With PET-OMat-S (machine-learned potential), we obtain for CdSn3O4 [Pm-3m] a longitudinal sound velocity vl (polycrystalline) of 4.363 km/s, a S-wave velocity of the polycrystalline material of 2.126 km/s and a Debye temperature from elastic constants of 282.3 K.